Computed values

Calculations on tetrakis(ethylmethylamido)hafnium adsorbed on (101) face of α-cristobalite (SiO₂) bearing 4.9 chlorine atoms per square nanometer (1.63 nm² surface unit cell) with r2SCAN+rVV10 yield a shortest adsorbate–surface Hf–Cl distance (Hf of the adsorbate, Cl of the surface) of 3.87 angstrom and a net Bader charge of the adsorbed molecule of 0.02 e. With transition-state theory on optB88-vdW//r2SCAN+rVV10, we obtain for bis(ethylcyclopentadienyl)ruthenium adsorbed on a full inhibitor layer of butylsilane (bound by SiH3(nBu) → SiC4H11* + ½ H2; 6.1 per nm²) on clean (111) surface of copper (1.48 nm² surface unit cell) (remark: not checked against measurements; with estimated vibrations) a log10 of the molecular desorption rate constant in s⁻¹ at 150 °C of 11.4 and a log10 of the molecular desorption rate constant in s⁻¹ at 250 °C of 12.7. Calculations on the reaction Hf(NMe2)4 → Hf(NMe2)3* + NMe2* (Hf(NMe2)4 = tetrakis(dimethylamido)hafnium) at a full inhibitor layer of aniline (bound by aniline → C6H6N* + ½ H2; 3.3 per nm²) on clean (101̄0) surface of ruthenium (A = 0.92 nm², P = 10 Pa) with transition-state theory on r2SCAN+rVV10 (remark: not checked against measurements; crowded by its periodic images; r2SCAN+rVV10's magnetism here may be an artefact; the inhibitors move aside, over an unknown barrier; the product can fall back, so it assumes a further step that takes 1 s; with estimated vibrations) yield a log10 of the net turnover frequency in s⁻¹ at 150 °C, neglecting competing reactions of -34.9, a log10 of the net turnover frequency in s⁻¹ at 250 °C, neglecting competing reactions of -32.1 and a log10 of the net turnover frequency in s⁻¹ at 350 °C, neglecting competing reactions of -30.1. Calculations on tricarbonyl(cycloheptatriene)molybdenum adsorbed on a full inhibitor layer of (dimethylamino)trimethylsilane (bound by SiMe3(NMe2) → SiC5H14N* + ½ H2; 2.0 per nm²), less one molecule per cell, on clean (110) surface of tungsten (1.48 nm² surface unit cell) with r2SCAN+rVV10 (remark: the adsorbed molecule has taken so much charge that it has all but reacted) yield a shortest adsorbate–surface Mo–W distance (Mo of the adsorbate, W of the surface) of 2.73 angstrom. Calculations on the reaction O-H* + MoF6 → O-MoF5* + HF on aminated m-HfO₂(001) with 3.8 bridging NH₂/nm² and 3.8 bridging OH/nm² (A = 1.06 nm², P = 10 Pa) with transition-state theory on optB88-vdW//r2SCAN+rVV10 (remark: not checked against measurements; the slab has a lower form) yield a kB T² d ln k_des/dT for the gaseous product at 250 °C of 0.59 eV and a log10 of the rate coefficient for desorption of the gaseous product in s⁻¹ at 250 °C of 10.7. Calculations on ZrCl4 adsorbed on a full inhibitor layer of aniline (bound by aniline → C6H6N* + ½ H2; 4.5 per nm²) on bare TiN(100) (1.78 nm² cell, gas at 10 Pa) with transition-state theory on optB88-vdW//r2SCAN+rVV10 (remark: not checked against measurements; with estimated vibrations) yield a log10(equilibrium coverage) of the molecularly adsorbed species at 250 °C, as a fraction of sites and with reactions neglected of -10.2. With transition-state theory on r2SCAN+rVV10, we obtain for the reaction Ru(EtCp)* + H2 → RuH* + EtCpH on product state of O-H* + Ru(EtCp)(NC4H4) → O-Ru(EtCp)* + pyrrole on a-Al₂O₃ at 7.2 OH nm⁻² (A = 1.11 nm², P = 10 Pa) (remark: not checked against measurements; from a constrained structure, not a true saddle; one patch of a glass that a learned potential made; the precursor's own reaction is doubtful; the reference surface relaxed to a lower form; the slab has a lower form; with estimated vibrations) a log10 of the pre-exponential factor for the reaction from the adsorbed state in s⁻¹ at 250 °C of 13.1 and a log10[k(250 °C)/s⁻¹] for the adsorbed precursor state reacting of 4.5. Calculations on the reaction BuSH → SBu* + H* (by S-H scission; BuSH = butanethiol) on bare (110) face of NiAl (0.92 nm² surface unit cell) with r2SCAN+rVV10 (remark: an unconfirmed saddle) yield a transition-state Bader charge of the reacting Ni atom of -1.44 e, a transition-state Bader charge of the reacting Al atom of 1.75 e, a transition-state Bader charge of the reacting S atom of -0.34 e and a transition-state Bader charge of the reacting H atom of 0.02 e. With r2SCAN+rVV10, we obtain for the reaction [C8H18O3P]* + Mo(CO)6 → [C8H18O3P]Mo(CO)5* + CO at a full inhibitor layer of octylphosphonic acid (bound by OctPO3H2 → PC8H18O3* + ½ H2; 5.9 per nm²), less one molecule per cell, on clean (110) surface of molybdenum (1.54 nm² surface unit cell) (remark: not checked against measurements; from a constrained structure, not a true saddle; the reference layer relaxed to a lower form) a TS energy relative to separated reactants of 5.19 eV and a surface reaction barrier starting from the adsorbed state of 5.78 eV. With rev-vdW-DF2//r2SCAN+rVV10, we obtain for the reaction Si-H* + RuCp2 → Si-Ru(C5H5)* + CpH (RuCp2 = bis(cyclopentadienyl)ruthenium) on β-Si3N4(0001) with 6.0 Si-H and 6.0 NH per nm² (1.50 nm² cell) (remark: not checked against measurements) a final-state energy with products adsorbed, relative to reactants at infinite separation of 1.46 eV, an energy of the separated products relative to the separated reactants of 1.91 eV and a desorption energy E_des of the gas-phase product of 0.44 eV.